{"formula": "hexagonal Mg₃Zn", "sg": "No. 194", "xc": "DFT (r2SCAN)", "spin polarisation of the current, negative for the minority spin [%]": 0.0}